| Crystal | Space group | Case | Theory | Result |
|---|---|---|---|---|
| In3Al2N4Sb | R3m | - | DFT-PBEsol | density of states within about 0.2 eV of the Fermi energy 0.162 states/eV per atom |
| HfCuIr2Co2Al2 | P-4m2 | +3% biaxial strain in the (001) plane | DFT-HSE06 | density of states within about 0.2 eV of the Fermi energy 0.157 states/eV per atom |
| V3Ru2 | P4/mmm | -1% biaxial strain in the (110) plane | WC | density of states within about 0.2 eV of the Fermi energy 1.120 states/eV per atom |
| V2PdSi2 | P4/mbm | -0.75% biaxial strain in the (001) plane | DFT-r2SCAN | density of states within about 0.2 eV of the Fermi energy 0.834 states/eV per atom; strain energy per atom 1.416 meV atom⁻¹; average in-plane normal stress (+ tensile, − compressive) -2.216 GPa |
| Ti5Ga3 | Cmmm | - | DFT-HSE06 | density of states within about 0.2 eV of the Fermi energy 0.556 states/eV per atom |
| YPt2Sn2 | I4/mmm | - | DFT-r2SCAN | density of states within about 0.2 eV of the Fermi energy 0.471 states/eV per atom |
| NiPt6In | P4/mmm | +2% biaxial strain in the (100) plane | DFT-r2SCAN | density of states within about 0.2 eV of the Fermi energy 1.247 states/eV per atom; strain energy per atom 7.680 meV atom⁻¹; average in-plane normal stress (+ tensile, − compressive) 3.733 GPa |
| Zn2SnTe3 | P-3m1 | - | DFT-PBEsol | density of states within about 0.2 eV of the Fermi energy 0.178 states/eV per atom; modulus of rigidity (Hill average) 26.43 GPa; Hill Young's modulus EH 68.92 GPa; single-crystal elastic constant C11 90.91 GPa; single-crystal elastic constant C12 39.29 GPa; single-crystal elastic constant C13 44.06 GPa |